According to PBEsol, hexagonal TiO2 (titania) in P6222 has a unit cell dimension a of 5.706 Å and a cell parameter along the c axis of 6.267 Å.
At the PBEsol level, a Zr atom occupying a Sc lattice site (site 2 of 2) in monoclinic YSc4InN6 in C2/m (sublattice concentration 1/12) shows a unit cell dimension a of 5.585 Å, a b-axis length of 9.762 Å, a cell parameter along the c axis of 5.590 Å, an average nearest-neighbor distance at the 6-coordinate dopant site of 2.246 Å and a relative variation of the volume per atom of 0.197 %.
At the PBEsol level, a N atom occupying an O lattice site (site 4 of 4) in orthorhombic ordered Mg0.75Zn0.25O in Pmm2 (sublattice concentration 1/16) shows a unit cell dimension a of 3.498 Å, a b-axis length of 4.238 Å, a cell parameter along the c axis of 6.022 Å, an average nearest-neighbor distance at the 5-coordinate dopant site of 2.040 Å and a relative variation of the volume per atom of 0.312 %.
At the LDA level, CoAuCuIn in F-43m shows a unit cell dimension a of 6.081 Å.
According to PBEsol, a Mg atom occupying an Ag lattice site in trigonal Ag2ZnSnO4 in P-3m1 (12.5% Mg doping) has a unit cell dimension a of 3.219 Å, a cell parameter along the c axis of 12.44 Å, an average nearest-neighbor distance at the 2-coordinate dopant site of 1.968 Å and a relative variation of the volume per atom of 0.378 %.
At the rev-vdW-DF2 level, Ga substituting for Ge in GeSb2Te4 in R3m (1 in 4) shows a unit cell dimension a of 4.264 Å, a cell parameter along the c axis of 41.34 Å, an average nearest-neighbor distance at the 3-coordinate dopant site of 2.839 Å and a relative variation of the volume per atom of -0.514 %.
According to PBE+D3(BJ), W3MoS4Se4 in P-6m2 has a unit cell dimension a of 3.211 Å and a cell parameter along the c axis of 24.89 Å.
At the PBEsol level, orthorhombic Sr3CaHF7 in Amm2 shows a unit cell dimension a of 4.029 Å, a b-axis length of 8.024 Å and a cell parameter along the c axis of 11.38 Å.
According to PBEsol, rhombohedral HfSi2N4 in R3m has a unit cell dimension a of 5.740 Å, a cell parameter along the c axis of 14.95 Å, a crystallographic density D_x of 6.787 g/cm^3, a ⟨d_NN⟩ of 1.865 Å and a mean Hf–neighbor distance (4 nearest neighbors) of 2.071 Å.
According to rVV10, Bi substituting for Se (next to 2 Ge and 1 Sn) in SnGe3SSe3 in Pm (1 in 12) has a unit cell dimension a of 4.535 Å, a b-axis length of 3.977 Å, a cell parameter along the c axis of 11.39 Å, an average nearest-neighbor distance at the 3-coordinate dopant site of 2.952 Å and a relative variation of the volume per atom of 1.463 %.
According to PBE, a P atom occupying a S lattice site (site 1 of 4) in rhombohedral ZnS (zinc(II) sulfide) in R3m (sublattice concentration 1/16) has a unit cell dimension a of 3.839 Å, a cell parameter along the c axis of 38.02 Å, an average nearest-neighbor distance at the 4-coordinate dopant site of 2.338 Å and a relative variation of the volume per atom of 0.245 %.
At the PBE level, Al substituting for Si (next to 4 Pd and 2 Pt) in PtPdSi2 in P4mm (1 in 16) shows a unit cell dimension a of 3.415 Å, a cell parameter along the c axis of 5.025 Å, an average nearest-neighbor distance at the 6-coordinate dopant site of 2.583 Å and a relative variation of the volume per atom of 0.077 %.
According to PBEsol, an In atom occupying a Ga lattice site in tetragonal AuGaAl in I-4m2 ((001)-oriented, in-plane biaxial strain of +4.5%, 1 of 8 sites doped) has a unit cell dimension a of 4.450 Å, a cell parameter along the c axis of 5.762 Å, an average nearest-neighbor distance at the 10-coordinate dopant site of 2.941 Å and a relative variation of the volume per atom of 1.282 %.
At the PBE level, a Ga atom occupying a Cd lattice site in a sheet of CdI2 (cadmium(II) iodide) (sublattice concentration 1/12) shows a unit cell dimension a of 4.321 Å, a vertical height h between the lowest and highest atoms of 3.454 Å, an average nearest-neighbor distance at the 6-coordinate dopant site of 3.022 Å and a relative change in area per atom of -0.264 %.
At the r2SCAN level, cubic CaB6 (calcium hexaboride) in Pm-3m shows a unit cell dimension a of 4.140 Å. In the lab, it shows a = 4.144 Å (CaB6 type).
According to r2SCAN, a Ge atom occupying a N lattice site (next to 1 Al and 5 Sc) in orthorhombic ordered Sc0.75Al0.25N in Cmmm (sublattice concentration 1/16) has a unit cell dimension a of 6.322 Å, a b-axis length of 8.978 Å, a cell parameter along the c axis of 3.178 Å, an average nearest-neighbor distance at the 6-coordinate dopant site of 2.424 Å and a relative variation of the volume per atom of 5.190 %.
At the PBE+D3(BJ) level, 2H-tin(IV) sulfide in P-3m1 shows a unit cell dimension a of 3.669 Å and a cell parameter along the c axis of 5.806 Å. Experiment gives it a = 3.63 Å (CdI2 type).
At the PBE+D3(BJ) level, an Al atom occupying a Ga lattice site (site 2 of 4) in trigonal ordered GaTe0.25Se0.75 in P3m1 (sublattice concentration 1/16) shows a unit cell dimension a of 3.863 Å, a cell parameter along the c axis of 16.05 Å, an average nearest-neighbor distance at the 4-coordinate dopant site of 2.571 Å and a relative variation of the volume per atom of 0.064 %.
At the PBEsol level, orthorhombic ZrSi2O6 in C222 shows a unit cell dimension a of 5.187 Å, a b-axis length of 9.909 Å, a cell parameter along the c axis of 6.006 Å, a crystallographic density D_x of 2.619 g/cm^3, a ⟨d_NN⟩ of 1.659 Å and a mean Si–neighbor distance (4 nearest neighbors) of 1.623 Å.
At the PBEsol level, monoclinic Si6C5Ge in Cm shows a unit cell dimension a of 16.93 Å, a b-axis length of 3.146 Å, a cell parameter along the c axis of 5.280 Å and a lattice angle β of the conventional cell of 90.21 °.
According to rev-vdW-DF2, WMo3Se8 in Pmm2 has a unit cell dimension a of 3.303 Å, a b-axis length of 13.04 Å and a cell parameter along the c axis of 5.721 Å.
According to PBE, rhombohedral ordered In0.5Ga0.25Al0.25Sb in R3m has a unit cell dimension a of 4.551 Å, a cell parameter along the c axis of 44.54 Å, a crystallographic density D_x of 5.073 g/cm^3, a ⟨d_NN⟩ of 2.752 Å and a shortest interatomic contact of 2.692 Å.
According to PBEsol, a Ga atom occupying a Si lattice site (site 2 of 5) in rhombohedral ordered Ge0.375Si0.625 in R3m (sublattice concentration 1/20) has a unit cell dimension a of 3.901 Å, a cell parameter along the c axis of 38.35 Å, an average nearest-neighbor distance at the 4-coordinate dopant site of 2.388 Å and a relative variation of the volume per atom of 0.415 %.
At the PBE+D3(BJ) level, a P atom occupying a S lattice site in trigonal ordered GaTe0.5Se0.25S0.25 in P3m1 (sublattice concentration 1/4) shows a unit cell dimension a of 3.903 Å, a cell parameter along the c axis of 15.86 Å, an average nearest-neighbor distance at the 3-coordinate dopant site of 2.392 Å and a relative variation of the volume per atom of -1.213 %.